RPBE run on Mo diffusion along the (10-12)[1-210] symmetric tilt grain boundary in hcp Ru (remark: the same calculation in r2SCAN missed its lab check) finished: relative energy of substitutional Mo, referenced to the most stable Mo state there = 0.00 eV, substitutional molybdenum–ruthenium vacancy pair energy relative to the most stable molybdenum state there = 1.55 eV